First-principles data

ordered Sc$_{0.25}$In$_{0.5}$Al$_{0.25}$N (space group R$\bar{3}$m), +3.6% biaxial strain in the (0001) plane / PET-OMat-S (machine-learned potential) / strain energy 36.45 meV per atom / direction-averaged in-plane stress σ$_{ip}$ (positive for tension) 13.37 GPa
ordered Mg$_{0.25}$Cd$_{0.25}$Zn$_{0.5}$Te$_{0.25}$Se$_{0.75}$ (space group Cm), +2.25% shear strain between [010] and [001] / PBEsol (remark: without LO-TO splitting) / maximum zone-center phonon frequency (no LO-TO splitting) 292 cm^-1
Pb$_{2}$CdSSe$_{2}$ (space group Cmc2$_{1}$) / r2SCAN / atomic volume 28.2 Å³ per atom
TaNb2Al (space group P4/mmm) / PET-OMAD-S (machine-learned potential) / polycrystalline shear modulus in the Voigt-Reuss-Hill approximation 51.71 GPa / Young's modulus E in the Hill approximation 139.0 GPa / elastic constant C$_{11}$ 191.8 GPa / elastic constant C$_{12}$ 150.4 GPa / elastic constant C$_{13}$ 107.7 GPa / elastic constant C$_{33}$ 223.5 GPa